Simulation summary

According to r²SCAN+D4, cubic InN (-2.4% uniaxial strain along [111]) has a strain-induced change in total energy of 5.951 meV atom⁻¹ and a uniaxial stress (tension positive) of -4.963 GPa.
At the rigid-ion Morse (force field) level, trigonal Mg3ZnO4 [P3m1, No. 156] (+1% uniaxial strain along [0001]) shows a strain-induced change in total energy of 0.462 meV atom⁻¹ and a uniaxial stress (tension positive) of 1.274 GPa.
At the PET-MAD-S 1.6 (machine-learned potential) level, rhombohedral Al2AsSb [R3m, No. 160] (+0.5% uniaxial strain along [11-20]) shows a strain-induced change in total energy of 0.175 meV atom⁻¹ and a uniaxial stress (tension positive) of 0.425 GPa.
At the rev-vdW-DF2 level, rhombohedral BSe [R-3m, No. 166] (-1% biaxial strain in the (0001) plane) shows a strain-induced change in total energy of 2.868 meV atom⁻¹ and an avg. in-plane stress (+ = tension) of -2.824 GPa.
At the PET-OMat-S+D3(BJ) (machine-learned potential) level, rhombohedral HfSnPtSe6 [R3, No. 146] (+2.4% biaxial strain in the (0001) plane) shows a strain-induced change in total energy of 8.735 meV atom⁻¹ and an avg. in-plane stress (+ = tension) of 2.370 GPa.
According to PET-OMat-S+D3(BJ) (machine-learned potential), CuPt-type InAlP2 (-1% biaxial strain in the (0001) plane) has a strain-induced change in total energy of 2.065 meV atom⁻¹ and an avg. in-plane stress (+ = tension) of -1.527 GPa.
According to PET-OMat-S (machine-learned potential), orthorhombic B4PAs2Sb [Pmm2, No. 25] (+0.5% biaxial strain in the (100) plane) has a strain-induced change in total energy of 0.664 meV atom⁻¹ and an avg. in-plane stress (+ = tension) of 1.499 GPa.
At the DFT-PBEsol level, orthorhombic Ga2Al2N3P [Cmm2, No. 35] (+1% biaxial strain in the (001) plane) shows a strain-induced change in total energy of 1.670 meV atom⁻¹ and an avg. in-plane stress (+ = tension) of 2.079 GPa.
At the PET-MAD-S 1.6 (machine-learned potential) level, hexagonal MoP (+2.4% uniaxial strain along [1-100], other dimensions held) shows a strain-induced change in total energy of 8.688 meV atom⁻¹ and a uniaxial stress (tension positive) of 7.864 GPa.
At the SevenNet-l3i5 (machine-learned potential) level, orthorhombic Sn7C [Pmm2, No. 25] (+1.5% uniaxial strain along [001], other dimensions held) shows a strain-induced change in total energy of 1.264 meV atom⁻¹ and a uniaxial stress (tension positive) of 0.887 GPa.
At the DFT (LDA) level, trigonal Ba2ZnF6 [P-3m1, No. 164] (-0.75% uniaxial strain along [0001]) shows a strain-induced change in total energy of 0.258 meV atom⁻¹ and a uniaxial stress (tension positive) of -0.833 GPa.
According to r²SCAN-L, monoclinic AcLaTl2Se2S2 [P2/m, No. 10] (+1.5% shear strain between [010] and [100]) has a strain-induced change in total energy of 0.512 meV atom⁻¹ and a shear stress σs of 0.369 GPa.